Calculations on Pt<sub>2</sub>CoNiSi<sub>4</sub> in Pm with PBEsol yield a formation energy of -0.7 eV/atom. With PBE, we obtain for Fe<sub>2</sub>OSe in I-4m2 (remark: not the ground state; doubtful: it includes the strain energy of another functional's geometry) a formation energy of -0.3 eV/atom. Calculations on V4AlC3 MAX phase in P63/mmc with MACE-MPA-0 (machine-learned potential) yield a formation energy of -0.5 eV/atom. Calculations on ordered HfGe<sub>0.5</sub>Sn<sub>0.5</sub> in R3m with PBEsol yield a formation energy of 0.0 eV/atom.